Computed values

## a-SiO2 with a surface OH coverage of 4.1 per nm², reaction O-H* + Hf(NMe2)4 → O-Hf(NMe2)3* + HNMe2 (Hf(NMe2)4 = tetrakis(dimethylamido)hafnium) at a full inhibitor layer of butyltrihydroxysilane (bound by Si(nBu)(OH)3 + H* → SiC4H11O2* + H2O; 2.8 per nm²), 1.45 nm² cell
optB88-vdW//r2SCAN+rVV10 results
remark: not checked against measurements; an unconfirmed saddle; one patch of a glass that a learned potential made; the slab has a lower form
TS energy relative to separated reactants: -0.70 eV
ETS − EIS, with the adsorbed state as initial state (IS): 0.95 eV